DFT results

Task: estimate the r2SCAN+D3(BJ) result for SrGaSiH in P3m1 (-2% biaxial strain in the (0001) plane).
Answer: average electron effective mass 0.31 m_e

As measured, ZnTe (F-43m) at ambient pressure has an electron mass of 0.12 m_e (weighted average over directions).
Q: What does GLLB-SC give for hexagonal zinc telluride in P6_3mc (at 3 GPa) (remark: doubtful: the result may have an error that comes from the set-up or the analysis)?
A: The average electron effective mass is 0.15 m_e.

Task: estimate the WC result for antifluorite disodium telluride (-2.4% biaxial strain in the (001) plane).
Answer: average electron effective mass 0.22 m_e

Q: What does DFT (r2SCAN) give for rhombohedral tetraaluminium tricarbide (at 20 GPa)?
A: The average electron effective mass is 0.34 m_e.